First-principles data

Nb4Ti3Ta2 (Fmmm, orthorhombic) by MS-B86bl (remark: doubtful: it includes the strain energy of another functional's geometry) -> energy of mixing from Ta5Nb4 and Ti5Nb4 in the Fmmm structure 24.47 meV/atom